| crystal | symmetry | system | theory | remark | energy of substitution [eV] |
|---|---|---|---|---|---|
| MgSnO3 | R3m | Al substituting for Sn, under +2% of biaxial strain in the (0001) plane (on the ordered crystal's own axes), 1 in 7 | DFT (LDA) | doubtful: it includes the strain energy of another functional's geometry | -1.28 |